Calculations on Ge3C in P3m1, no. 156 (+1.2% equibiaxial strain in (10-10)) with PBEsol yield an average DOS within approximately ±0.2 eV of the Fermi level of 0.159 states/eV per atom, an energy relative to the unstrained structure of 3.029 meV/atom and a mean in-plane stress σ∥ (positive = tensile) of 2.401 GPa.

With PBEsol, we obtain for WTiC2 in R-3m, no. 166 an average DOS within approximately ±0.2 eV of the Fermi level of 0.323 states/eV per atom and a mean Fermi velocity ⟨vF⟩ of 5.820 10⁵ m/s.

Calculations on L12 PtAu3 with PBE+SOC (remark: doubtful) yield an average DOS within approximately ±0.2 eV of the Fermi level of 0.448 states/eV per atom.

Calculations on HfTiVN3 in I4mm (+2.4% biaxial strain in the (001) plane, other dimensions held) with PBEsol yield an average DOS within approximately ±0.2 eV of the Fermi level of 0.585 states/eV per atom, an energy relative to the unstrained structure of 25.28 meV/atom and a mean in-plane stress σ∥ (positive = tensile) of 15.95 GPa.

With r2SCAN, we obtain for CrZn2Te3 in Imm2, no. 44 an average DOS within approximately ±0.2 eV of the Fermi level of 0.401 states/eV per atom, a spin polarization around the Fermi energy of 100 % and a maximum site-projected spin moment of 3.784 μB.

With PBEsol, we obtain for Li2BiNbO6 in P4/m, no. 83 an average DOS within approximately ±0.2 eV of the Fermi level of 0.046 states/eV per atom.

With PBE, we obtain for BaSnCO in P3m1, no. 156 (at a pressure of 1 GPa) an average DOS within approximately ±0.2 eV of the Fermi level of 0.018 states/eV per atom.

Calculations on CrPtTe4 in P2/m, no. 10 with r2SCAN yield an average DOS within approximately ±0.2 eV of the Fermi level of 0.339 states/eV per atom, a spin polarization around the Fermi energy of 10.74 % and a maximum site-projected spin moment of 3.150 μB.

With WC, we obtain for NbWMo2 in P2/m, no. 10 (+2% (001) biaxial strain, out-of-plane dimension fixed) an average DOS within approximately ±0.2 eV of the Fermi level of 0.485 states/eV per atom and a mean Fermi velocity ⟨vF⟩ of 6.867 10⁵ m/s.

With PBEsol, we obtain for ordered TiSi0.5Ge0.5 in Pmma, no. 51 (+1% equibiaxial strain in (010)) an average DOS within approximately ±0.2 eV of the Fermi level of 0.598 states/eV per atom, an energy relative to the unstrained structure of 0.728 meV/atom and a mean in-plane stress σ∥ (positive = tensile) of 0.810 GPa.

Calculations on NaCl-type NbC with LDA yield an average DOS within approximately ±0.2 eV of the Fermi level of 0.353 states/eV per atom and a mean Fermi velocity ⟨vF⟩ of 8.300 10⁵ m/s.

With rev-vdW-DF2, we obtain for Zn2SbBr in P3m1, no. 156 (uniaxial [1-100] strain of +1%) an average DOS within approximately ±0.2 eV of the Fermi level of 0.154 states/eV per atom and a mean Fermi velocity ⟨vF⟩ of 3.674 10⁵ m/s.

With PBE, we obtain for TiPtNi2Si4 in Pm (on the lattice of ZrPtNi2Si4) an average DOS within approximately ±0.2 eV of the Fermi level of 0.420 states/eV per atom.

With PBEsol, we obtain for Ga2AlInAs3Sb in Pmm2, no. 25 (-1.5% equibiaxial strain in (010)) an average DOS within approximately ±0.2 eV of the Fermi level of 0.018 states/eV per atom, an energy relative to the unstrained structure of 4.624 meV/atom and a mean in-plane stress σ∥ (positive = tensile) of -1.916 GPa.

With PBE, we obtain for ordered Hf0.4Zr0.6N in I4/mmm, no. 139 (remark: doubtful) an average DOS within approximately ±0.2 eV of the Fermi level of 0.322 states/eV per atom.

Calculations on YPt2CdP in P4/nmm with LDA yield an average DOS within approximately ±0.2 eV of the Fermi level of 0.438 states/eV per atom.

With r2SCAN, we obtain for TiZr2HfSi4 in Pmm2 an average DOS within approximately ±0.2 eV of the Fermi level of 0.402 states/eV per atom.

Calculations on nisbite (NiSb2) (-0.8% equibiaxial strain in (010)) with r2SCAN+rVV10 yield an average DOS within approximately ±0.2 eV of the Fermi level of 0.386 states/eV per atom.

Calculations on Mn2Rh3Au3 in P-4m2, no. 115 with PBE yield an average DOS within approximately ±0.2 eV of the Fermi level of 0.963 states/eV per atom, a spin polarization around the Fermi energy of 31.08 % and a maximum site-projected spin moment of 4.103 μB.

Calculations on AuAg7InBi in Pm, no. 6 with LDA yield an average DOS within approximately ±0.2 eV of the Fermi level of 0.287 states/eV per atom.

With PBE, we obtain for CoNiAl2 in P4/mmm (+3% shear strain between [100] and [001]) an average DOS within approximately ±0.2 eV of the Fermi level of 0.461 states/eV per atom, a mean Fermi velocity ⟨vF⟩ of 4.855 10⁵ m/s, a spin polarization around the Fermi energy of 19.35 %, a maximum site-projected spin moment of 0.522 μB, an energy relative to the unstrained structure of 4.227 meV/atom and a shear stress τ of 3.771 GPa.

With PBEsol, we obtain for W3Nb2 in C2/m, no. 12 an average DOS within approximately ±0.2 eV of the Fermi level of 0.480 states/eV per atom.

Calculations on Ir2Au2Ga3Si3 in Pm, no. 6 (with the lattice vectors of Ir2Au2Ga3Al3) with PBE yield an average DOS within approximately ±0.2 eV of the Fermi level of 0.333 states/eV per atom.

Calculations on BaPd2PAs in P4/mmm, no. 123 with PBEsol (remark: doubtful) yield an average DOS within approximately ±0.2 eV of the Fermi level of 0.429 states/eV per atom.